Computed values

CaLu$_2$ZrSeS$_5$ (P1); r2SCAN+rVV10; formation enthalpy -2.17 eV per atom
TaW$_2$Sn (P4/nmm); r2SCAN meta-GGA; formation enthalpy 0.13 eV per atom
chalcopyrite CuInS$_2$; r2SCAN meta-GGA; shallow-donor binding energy in the hydrogenic effective-mass approximation 7.7 meV; donor Bohr radius 77.1 Å; static dielectric constant for point-charge screening 12.1
MgRe2N4 (Cmc21); r2SCAN meta-GGA; theoretical density 9.72 g/cm3; formation energy ΔE$_{cp}$ relative to the most competing phases 33 meV per atom; atomisation energy per atom 5.65 eV per atom
Ba$_4$Pb$_2$Ga$_3$Ta$_3$O$_{18}$ (Imm2); HSE06 hybrid DFT; computed energy band gap 5.34 eV
HfO$_2$ (Pbca); HSE06 hybrid DFT; HSE06 Raman shift of the most intense line above 50 cm⁻¹ 515 cm^-1; HSE06 differential Raman cross section per unit volume of the most intense peak above 50 cm⁻¹ 51.7 10⁻⁹ per cm and steradian; total Raman scattering efficiency above 50 cm⁻¹ (HSE06, LO modes excluded) 351.6 10⁻⁹ per cm and steradian; strongest-peak-to-total Raman area ratio A$_{peak}$/A$_{total}$ (HSE06) 15 %
chalcopyrite LiGaTe$_2$; r2SCAN meta-GGA; net magnetic moment μ 0.00 μB/atom
Ca$_4$ScSn$_3$(101) surface (I4/mcm); r2SCAN meta-GGA; surface energy 0.91 J m-2
Mn$_2$Fe$_7$Si$_3$(01$\bar{1}$2) surface (P$\bar{3}$m1); r2SCAN meta-GGA; surface energy 2.39 J m-2
Hf3Nb3Mo3C8 (P31m); r2SCAN meta-GGA; theoretical density 9.89 g/cm3; formation energy ΔE$_{cp}$ relative to the most competing phases 62 meV per atom; atomisation energy per atom 7.45 eV per atom; Fermi-level density of states 0.37 per eV per atom
Pr2GaIrO6 (P21/c); r2SCAN meta-GGA (remark: 4f moments left out); net magnetic moment μ 0.00 μB/atom
KCa2Y2Mg2Co6Si6 (I4/mmm); r2SCAN+rVV10; bulk elastic modulus 55 GPa
AgSeO3 (C2/m, No. 12); vdW-DF-cx; net magnetic moment μ 0.00 μB/atom
K$_2$TiO$_3$ (Cmce); HSE06 hybrid DFT; computed energy band gap 5.74 eV
Ca$_{16}$Si$_3$Sb$_2$Te$_7$ (P1); r2SCAN meta-GGA; net magnetic moment μ 0.00 μB/atom
Sb$_2$S$_3$ (R$\bar{3}$m); r2SCAN+D4; formation enthalpy -0.24 eV per atom [lab value: Sb2S3 (amorphous): formation enthalpy -147 kJ/mol (298 K)]